| compound | theory | remark | result |
|---|---|---|---|
| the reaction CCHC* → CCC* + H* on Si-terminated TiSi(210) (axes b < c < a) | harmonic transition-state theory on RPBE//rev-vdW-DF2 | - | log10 of the forward rate constant in s⁻¹ (200 °C) -3.1; log10 of the forward rate constant in s⁻¹ (300 °C) -0.3; log10 of the forward rate constant in s⁻¹ (400 °C) 1.7; log10 of the backward rate constant in s⁻¹ (300 °C, per site at unit coverages) 4.4 |
| reaction Ir(Cp)* + O* → Ir* + cyclo[CH(O)CHCHCHCH]* on Ir(111) | harmonic transition-state theory on r2SCAN+rVV10//rev-vdW-DF2 | the same calculation in rev-vdW-DF2 missed its lab check on barriers; the saddle is only one stage's, and another may be higher; a much lower path may exist; DFT didn't follow the whole path | log10 of the forward rate constant in s⁻¹ (200 °C, per site at unit coverages) -15.6; log10 of the forward rate constant in s⁻¹ (300 °C, per site at unit coverages) -11.0; log10 of the forward rate constant in s⁻¹ (400 °C, per site at unit coverages) -7.8; log10 of the backward rate constant in s⁻¹ (300 °C, per site at unit coverages) 0.5 |
| the reaction MoO2Br2* + Al* → MoO2Br* + AlBr* on Mo(111) | harmonic transition-state theory on rev-vdW-DF2 | this method missed its lab check on barriers | log10 of the forward rate constant in s⁻¹ (200 °C, per site at unit coverages) 4.7; log10 of the forward rate constant in s⁻¹ (300 °C, per site at unit coverages) 6.1; log10 of the forward rate constant in s⁻¹ (400 °C, per site at unit coverages) 7.1; log10 of the backward rate constant in s⁻¹ (300 °C, per site at unit coverages) 5.0 |
| dissociation of adsorbed AlFI into adsorbed AlF and an adsorbed I atom on Al-terminated γ-TiAl(110) | harmonic transition-state theory on r2SCAN+rVV10//rev-vdW-DF2 | the same calculation in rev-vdW-DF2 missed its lab check on barriers; the slab's lower magnetic state isn't used | log10 of the forward rate constant in s⁻¹ (200 °C) 9.5; log10 of the forward rate constant in s⁻¹ (300 °C) 10.1; log10 of the forward rate constant in s⁻¹ (400 °C) 10.5; log10 of the backward rate constant in s⁻¹ (300 °C, per site at unit coverages) 12.1 |